Q: What does B3LYP-D4/C-PCM with no outer waters give for [RhCl2(H2O)4]⁺ in aqueous solution (octahedral, singlet)?
A: The internuclear distance of the Rh–Cl bond is 2.315 Å, the distance from Rh to the nearest coordinated water oxygen is 2.054 Å and the longest Rh–water bond distance is 2.115 Å.